Computed values

crystal & space group & case & theory & remark & result \\
\hline
gaseous Ir(C2H5)ClI(CO)2 & - & - & ωB97X-D3(BJ) & - & molecular dipole moment 5.19 D \\
Si adatom on Ag(100) & - & - & r²SCAN+rVV10 & - & nearest-neighbor Ag distance at the lowest-energy site 2.47 angstrom; adatom z coordinate at its ground-state site, with the clean surface's topmost atom at z = 0 1.28 angstrom; Bader charge at the most stable site 0.27 e; adatom spin moment magnitude (Hirshfeld) at the preferred adsorption site 0.00 Bohr magnetons \\
hydroxylated monoclinic HfO2(001), with 7.6 bridging OH per nm², then modified (OH replaced by Br: 3.8 per nm²) & - & recoil ejection of Br from the surface, PKA: Br with 2 Br–Hf bonds to the surface, depth from topmost atom: 0.87 Å, E$_{PKA}$ = 6.37 eV, direction: outward normal, cell: 1.06 nm², temperature: 0 K, one trajectory & r²SCAN molecular dynamics & the fragment may still share charge with the slab where its flight was stopped & peak retarding force on the recoiling bromine atom 2.29 eV/Å; Br height change z − z$_{0}$ at the peak restoring force 0.84 angstrom; outgoing angle θ$_{out}$ measured from the normal as the Br gets clear of the surface 6 degrees; E$_{∥}$ of Br as it clears the surface 0.01 eV; lattice kinetic energy as the departing Br atom clears the slab 0.14 eV; maximum substrate atom displacement at the moment of Br escape 0.82 angstrom \\
Y at the Σ17 (530)[001] symmetric tilt boundary in bcc Mo & - & segregation site: most compressed Mo, boundary area per solute atom = 0.87 nm² & r²SCAN & this method missed its lab check & solute binding energy relative to a substitutional site in bulk Mo, negative if bound 0.14 eV \\
4H-SiC(0001), with one H on each top Si atom & - & etch step (*C)3Si• + CHF3(g) → (*C)3SiF + CHF2(g) (the dangling bond taking F from CHF3), 0.98 nm² cell & HSE06-D3(BJ)//r²SCAN+rVV10 with a ωB97M-V cluster correction & not checked against measurements; on the hexagonally stacked one of this polytype's two terraces & energy change on adsorption of the intact reactant (negative if bound) -0.12 eV; ΣE(isolated products) − ΣE(isolated reactants) -1.26 eV; energy of the adsorbed products relative to the separated reactants -1.40 eV; E$_{des}$ of the gaseous product 0.14 eV \\
Pd & Fm$\bar{3}$m & He at a vacancy trap site, p(He) = 1 bar, vacancies in thermal equilibrium, compound formation neglected & RPBE on rescaled r²SCAN geometries & not checked against measurements; run without spin, though r2SCAN would give the crystal moments & common logarithm of the equilibrium He-to-host atom ratio in solid solution at 100 °C -35.9; common logarithm of the equilibrium He-to-host atom ratio in solid solution at 400 °C -22.5; common logarithm of the equilibrium He-to-host atom ratio in solid solution at 800 °C -16.2 \\
Si(100)(2×1) with 0.5 ML NH$_{2}$ and 0.5 ML H paired on each dimer, with NH$_{2}$ confined to one side of the row & - & I atom (no bond to the surface; accepting 2 H bonds from N) of reacted SiH2I2 (split into H2ISi (on N) and I (with no bond to the surface)), surface coverage 0.85 nm⁻² & PBEsol ΔSCF on r²SCAN+rVV10 geometries & not checked against measurements; other products may be lower & E$_{B}$(I 3d5/2) − E$_{B}$(I 3d5/2, I bonded to Si in SiH$_{2}$I$_{2}$ gas) -4.14 eV \\
H_O in a-InTiO (In:Ti = 5:1) & - & mean across sites & HSE06 (relaxed in HSE06) & a learned potential made the glass; not checked against measurements & reaction energy per H for filling the vacancy from H$_{2}$ gas (negative = favorable), charge state 0 when empty and +1 when filled, Fermi level at the CBM -0.38 eV \\
solid Cr(C10H15N)(CO)3 (C10H15N has SMILES CC(c1ccccc1)N(C)C) & - & molecular crystal, P212121, Z = 4 (primitive cell) & rev-vdW-DF2 & - & average Cr-C bond distance 2.090 angstrom; nearest O–H distance between neighboring molecules 2.18 angstrom; nearest N–H distance between neighboring molecules 2.35 angstrom; nearest C–H distance between neighboring molecules 2.77 angstrom; nearest Cr–O distance between neighboring molecules 4.37 angstrom \\
amorphous indium-zinc oxide (1:3 In:Zn) & - & Zn atom (bonded to 4 O; 2.83 Å from the defect) at an O vacancy (charge +2; the missing O was bonded to 1 In and 2 Zn; nearest metals Zn at 2.2 Å, In at 2.2 Å, Zn at 2.2 Å, Zn at 2.5 Å and Zn at 2.8 Å) & r²SCAN & such values missed their lab check; a learned potential made the glass & nuclear quadrupole coupling constant C_Q of ⁶⁷Zn 14.5 MHz; EFG asymmetry parameter η 0.48 \\
amorphous indium-zinc oxide (5:1 In:Zn) & - & In atom (bonded to 5 O; 2.83 Å from the defect) at interstitial H (charge -1; as a hydroxyl; nearest metals In at 2.6 Å, In at 2.8 Å, In at 2.8 Å, In at 2.8 Å and In at 2.8 Å) & r²SCAN & not checked against measurements; a learned potential made the glass; it may ionize in a larger cell; metals trap two of the electrons, and in HSE06 such forms are almost never as stable as charge +1; includes a lasting rearrangement of the glass; without the cell's charged background, about 0.2 eV higher per unit of positive charge; with the core hole its sign may differ & In 1s binding energy shift in the initial-state approximation, relative to the In mean in the pristine film -0.08 eV; defect-induced initial-state shift in the In 1s binding energy of the same atom 0.01 eV \\
SiO$_{2}$ on strain-free, (001)-oriented Si$_{0.25}$Ge$_{0.75}$ & - & Ge atom (bonded to 1 F at 1.76 Å, 2 Si at 2.37 to 2.44 Å and 1 Ge at 2.47 Å; bonded to the added F; 1.5 Å into the Si0.25Ge0.75 from the interface) at a Ge dangling bond (backed by two Si and one Ge) with added F (charge 0; 0.6 Å into the Si0.25Ge0.75 from the interface) in a stack & r²SCAN ΔSCF on HSE06 geometries & atoms' shifts narrowly missed their lab check; one small model of the interface; the alloy is an ordered stand-in & Ge 2p binding energy shift referenced to the average in the interior of defect-free Si$_{0.25}$Ge$_{0.75}$ 0.47 eV \\
perovskite cell of 8 SrTiO$_{3}$ units with co-substitution of 3 Sr by Nd and 3 Ti by Al & - & one SQS realization, zero-stress geometry, s.g. P1, a ≤ b ≤ c in pseudocubic notation & PBEsol on r²SCAN+rVV10 geometries & this method missed its lab check & clamped-ion permittivity ε$_{∞}$,a 5.50; ε$_{∞}$ along b 5.58; optical dielectric constant along the c axis 5.46 \\
near-interface H_i at the GaN(1$\bar{1}$00)/SiO$_{2}$ interface & - & depth of 2.1 Å in amorphous SiO$_{2}$ from interface 1, 1 O neighbor(s) in charge state +1, 1 Ga neighbor(s) in charge state -1 & r²SCAN & one site in one model; one charge is only metastable; the H stays a proton, with its electrons on the stack's own atoms; its depth differs with its charge; the same calculation in HSE06 missed its lab check & E$_{t}$ − E$_{v}$ (0/-1), GaN 2.77 eV \\
AlAs & - & substitutional tantalum on the aluminum site, defect charge +2, concentration 1e20 cm⁻³, carrier-phonon scattering not included & PBEsol (partly with r²SCAN force constants) + T-matrix and Boltzmann transport & the same calculation in r2SCAN missed its lab check on dopants that give free carriers; the defect's scattering is probably a little low; from a small supercell, whose images affect the defect strongly & phonon thermal conductivity degradation (T = 300 K) 70 %; increase in inverse thermal conductivity at 300 K 33 m K/kW \\
Si-Si cleavage by HF$_{2}$⁻(aq) in silicon modeled as the SiH$_{3}$-SiH$_{3}$ cluster & - & 1 extra explicit H2O, 1 M etchant, associative mechanism & ωB97M-V/SMD//B3LYP-D4 & this method missed its lab check; in ωB97M-V/SMD it lies below a neighboring minimum, so is no barrier from that side; the vibrations don't confirm a saddle; with so few waters the separated reactants lie too high, so the etchant seems too reactive & activation free energy from the separated reactants to the first transition state (Si–F bond formation) at 25 °C 60.7 kJ mol⁻¹ \\
an N vacancy with added H near the interface of Si3N4 on the polar faces of Al0.25Ga0.75N & - & 1.4 Å into the Al0.25Ga0.75N from interface 1, the metal face, (0001), of Al0.25Ga0.75N against Si3N4 & HISS & one site in one model; one charge is only metastable; the same calculation in HSE06 missed its lab check & E$_{t}$ − E$_{v}$ (0/-1), Al$_{0.25}$Ga$_{0.75}$N 4.71 eV; E$_{t}$ − E$_{v}$ (-1/-2), Al$_{0.25}$Ga$_{0.75}$N 5.08 eV \\
NaCl-type Zn$_{0.67}$Mg$_{0.33}$O with Sc on 4.17% of cation sites, compensated by 2.08% cation-site vacancies & - & no applied stress, one SQS realization with cell contents Zn$_{29}$Mg$_{16}$Sc$_{2}$O$_{48}$ & HSE06 on r²SCAN+rVV10 geometries & not checked against measurements & ΔE$_{VBM}$ with respect to the wurtzite phase (aligned at anion sites) 0.09 eV; CBM relative to wurtzite CBM (aligned at the anions) 0.62 eV \\
uncovered, distorted (100) face of TaN in its cubic phase & - & I atom (bonded to 2 Ta of the surface) of reacted HI (split into I (on Ta) and H (on Ta)), surface coverage 0.65 nm⁻² & r²SCAN+rVV10 & the thin slab distorts; the surface is metastable, as it has a lower form; other products may be lower & shortest I–Ta bond length to the surface 2.97 angstrom; max. I-Ta bond length (adsorbate-substrate) 3.01 angstrom; z coordinate relative to the highest non-hydrogen atom of the slab without adsorbate 2.1 angstrom \\
BN & F$\bar{4}$3m & diffusion of interstitial bromine, path: the lowest for long-range travel, charge -1 & r²SCAN & not checked against measurements & E$_{mig}$ 4.23 eV \\
GaN(0001), with OH on three in four of the top Ga atoms and H2O on the rest & - & etch step *Ga + *OH + HBr(g) → *Ga-Br + H2O(g) (HBr turning OH into H2O), 1.05 nm² cell & r²SCAN+rVV10 & other bonds change too; the polar slab has an unscreened field; the saddle covers only a later part of the step; the saddle may be that of another motion; the surface is metastable, as it has a lower form & ΔZPE from the path's initial state to the transition state 0.01 eV; ΔZPE of the transition state relative to the separated reactants 0.14 eV \\
N dangling bond + F, backed by two Si, near the interface of Si$_{3}$N$_{4}$ on polar GaN faces & - & Ga-face (0001) GaN/a-Si$_{3}$N$_{4}$ interface 1, 5.4 Å into the Si$_{3}$N$_{4}$ & TASK & one site in one model; a lower structure may be missing; the passivant doesn't stay bonded at the defect; the defect moves or rebonds away from this site; the same calculation in HSE06 missed its lab check & E$_{t}$ − E$_{v}$ (-1/-2), GaN 2.27 eV \\
C & Fd-3m & N on C's site next to a vacancy of C, net spin 2 μB at charge -1 and 1 μB at charge -2 & HISS + one-dimensional multiphonon theory with HSE06 coupling & from an extrapolated curve; other routes probably dominate; such values missed their lab check badly, and real capture can be far faster & direct multiphonon electron capture cross-section at 300 K, charge state -1 3.9e-21 cm² \\
Cl-covered Ge(001)-2×1 & - & reaction GeH4(g) + Cl* → GeH3* + HCl(g) (exchange with a surface group; the two bonds swap partners) at a surface Sn atom next to Ge, 2.56 nm² cell & r²SCAN+rVV10 & - & ΔZPE‡ (transition state minus adsorbed state) -0.09 eV; ZPE(TS) − ZPE(separated reactants) -0.05 eV; change in the pre-reaction adsorption energy on including ZPE 0.04 eV; difference in zero-point energy between the separated products and the separated reactants (products minus reactants) -0.02 eV \\
amorphous multicomponent oxide with In, Ga and Zn cations in a mole ratio of 1:3:6 & - & Zn atom (with a share of the trapped electrons; neighbours O at 1.94, 1.98 and 1.99 Å; nearest metal Zn at 2.39 Å; 3.46 Å from the defect) at interstitial H (charge -1; as a hydroxyl; nearest metals Zn at 2.2 Å, Zn at 2.4 Å, Ga at 2.4 Å, Zn at 2.7 Å and Zn at 2.8 Å) & LAK on r²SCAN geometries & such values missed their lab check; a learned potential made the glass; metals trap two of the electrons, and in HSE06 such forms are almost never as stable as charge +1; includes a lasting rearrangement of the glass; the sign means little, as η is near 1 & nuclear quadrupole coupling constant C_Q of ⁶⁷Zn 8.9 MHz; EFG asymmetry parameter η 0.79 \\
Ir(111) surface with a 1/4 ML (2×2) oxygen overlayer in fcc hollow sites & - & surface Ir atom (bonded to O and 9 Ir, and to C and Co of the adsorbate; 1.2 Å below the adsorbate-free surface's top heavy atom) beside intact adsorbed Co(CO)3(NO), surface coverage 0.98 nm⁻² & PBEsol ΔSCF on r²SCAN+rVV10 geometries & its lab check passed, but had no case like this; partly dissociated, with a bond stretched by over 18%; at best metastable, as a reacted form is lower & E$_{B}$(Ir 4f7/2) (E$_{F}$ = 0, calibrated to one experimental line) 60.90 eV; binding energy offset of the iridium 4f7/2 photoemission peak from the substrate's own peak 0.10 eV \\
ZnO & - & substitutional fluorine on the oxygen site neighboring substitutional silver on the zinc site, charge +1, spin 1/2, about Cs symmetry, nucleus: Zn with 4 O at 1.95 to 1.99 Å, 3.06 Å from the atom with the most spin, mean of 2 alike & r²SCAN on HSE06 geometries & the isotropic part lacks core polarization & isotropic part of the zinc-67 hyperfine coupling -7.05 MHz; axial component (A∥ − A$_{iso}$)/2 of the ⁶⁷Zn hyperfine tensor 1.21 MHz \\
non-crystalline Ga$_{2}$O$_{3}$ & - & one Kr atom & transition-state theory on r²SCAN on r²SCAN+rVV10 geometries & not checked against measurements; a learned potential made the glass; uncertain by an order of magnitude or more; a real film may be far more permeable; in some cells a lower path may be missing, or the barrier is only a lower bound for its path & dilute-gas permeability at 25 °C (log10 of the value in mol/(m s Pa), median of 5 cells) -101.1; dilute-gas permeability at 200 °C (log10 of the value in mol/(m s Pa), median of 5 cells) -69.1; dilute-gas permeability at 400 °C (log10 of the value in mol/(m s Pa), median of 5 cells) -52.9 \\
Ni2Al3 & P-3m1 & Os on Al's site, the lowest of the inequivalent sites, rich limits set by the pure elements or spontaneous vacancies, ignoring other compounds & RPBE on r²SCAN geometries & not checked against measurements & solution energy of Os under Ni-rich conditions, relative to bulk Os 1.27 eV; solution energy of Os under Al-rich conditions, relative to bulk Os 2.26 eV \\
argutite (GeO$_{2}$) & - & substitutional nitrogen on the oxygen site neighboring substitutional nitrogen on the oxygen site, charge +1, spin 1/2, about C1 symmetry, nucleus: O with 3 Ge at 1.87 to 1.92 Å, 2.46 Å from the atom with the most spin & HSE & this charge is never the stable one & smallest-magnitude principal value of the ¹⁷O hyperfine tensor 11.5 MHz; ¹⁷O principal hyperfine coupling constant (middle by magnitude) 12.9 MHz; ¹⁷O A-tensor eigenvalue of largest magnitude -20.7 MHz; A$_{iso}$^core(¹⁷O) 8.90 MHz \\
HfZrO4 & Pc & Mg on Hf's site next to Ta on Hf's site, polar orthorhombic phase, Hf and Zr in alternate (001) planes, charge -1, atom: O with 1 Ta at 1.87 Å, 1 Zr at 2.22 Å and 1 Mg at 2.28 Å, 1.9 Å from the defect & HSE06 ΔSCF on r²SCAN geometries & such values missed their lab check & O 1s XPS chemical shift vs. the equivalent site in the defect-free crystal 0.09 eV; O 1s XPS chemical shift vs. the mean of all oxygen sites in the defect-free crystal -0.15 eV \\
amorphous gallium-zinc oxide (1:2 Ga:Zn) & - & Zn atom (bonded to 4 O at 1.93 to 2.05 Å), quenched structure 3, no defects & r²SCAN & such values missed their lab check; a learned potential made the glass & nuclear quadrupole coupling constant C_Q of ⁶⁷Zn 39.9 MHz; EFG asymmetry parameter η 0.43 \\